First-principles data

Within r2SCAN+rVV10, a single Cu adatom on the W(110) surface alloy with 25 at.% Zn in the outermost layer (remark: the added element's arrangement is assumed) is found to have a dTS(ad–Zn), shortest, lowest-barrier hop of 2.34 Å, a perpendicular height at the transition state for the most favourable hop, referenced to the clean surface's highest atom of 1.66 Å, a Bader charge at the saddle point for the most favorable hop of -0.15 e and a magnitude of the adatom's Hirshfeld spin moment at the transition state of the lowest-barrier hop of 0.00 μ_B.
an isolated Ru adatom on one Zn layer pseudomorphic with Cu(100) was studied in r2SCAN+rVV10 (remark: functionals disagree on its spin; the added element's arrangement is assumed), where its dTS(ad–Zn), shortest, lowest-barrier hop equals 2.36 Å, its perpendicular height at the transition state for the most favourable hop, referenced to the clean surface's highest atom equals 1.78 Å, its Bader charge at the saddle point for the most favorable hop equals -0.24 e and its magnitude of the adatom's Hirshfeld spin moment at the transition state of the lowest-barrier hop equals 1.73 μ_B.
a single Cu adatom on the Mo(110) surface alloy with 25 at.% Zn in the outermost layer was studied in r2SCAN+rVV10 (remark: the added element's arrangement is assumed), where its nearest-neighbour distance to Zn at the preferred adsorption site equals 2.36 Å, its adsorption height at the most stable site, measured from the clean surface's topmost atom equals 1.54 Å, its q_Bader at the most stable adsorption site equals -0.27 e and its absolute Hirshfeld spin moment of the adatom at its most stable site equals 0.00 μ_B.